Calculations on Ni3PtSi8 (#221) with r2SCAN yield a transverse acoustic velocity vT in polycrystalline form of 2.810 km/s and a Debye temperature from elastic constants of 393.1 K.

With PET-OMat-S (machine-learned potential), we obtain for Ti2VGe6 (#21) (remark: without LO-TO splitting) a highest Γ-point phonon frequency of 283 cm-1.

With PET-OMat-S (machine-learned potential), we obtain for a substitutional Al impurity at the Ge site (next to 3 S and 3 Te) in SnGe2STe2 (#156) (1 in 8) a substitution energy of -0.4 eV.

Calculations on Ru3IrNiAl5 (#99) with HSE06 yield a density of states N(E) averaged over approximately EF ± 0.4 eV of 0.310 states/eV per atom.

With SOGGA, we obtain for a (110) slab of Pd2NiAu3Sn6 (#12) (4.0 Å film) a density of states N(E) averaged over approximately EF ± 0.2 eV of 0.483 states/eV per atom.

Calculations on Pt5AlSn (#123) with PBEsol+SOC yield a density of states N(E) averaged over approximately EF ± 0.4 eV of 0.513 states/eV per atom.

Calculations on a (001) surface slab of Nb3WMo2 (about 14 Å thick ({110} on the underlying cubic axes), with Co for the outermost Mo) with r2SCAN (remark: doubtful) yield a density of states N(E) averaged over approximately EF ± 0.2 eV of 0.780 states/eV per atom.

Calculations on a (010) slab of Ti4TaMn (#12) (6.6 Å film) with PBEsol yield a density of states N(E) averaged over approximately EF ± 0.2 eV of 1.477 states/eV per atom.